At the DFT (r2SCAN) level, an O atom (bonded to 1 In, 2 Ga and 1 Zn; 3.70 Å from the defect) at an O vacancy (charge +2; the missing O was bonded to 2 In and 2 Zn; nearest metals Zn at 2.2 Å, In at 2.3 Å, In at 2.4 Å, Zn at 2.5 Å and Zn at 3.4 Å) in InGaZnO4 in the amorphous state (remark: not checked against measurements; a learned potential made the glass; without the cell's charged background, about 0.2 eV higher per unit of positive charge; with the core hole its sign may differ) shows an initial-state O 1s binding-energy shift (relative to its element's mean in the defect-free film) of -0.08 eV and an initial-state O 1s binding-energy shift (relative to the same atom without the defect) of 0.10 eV.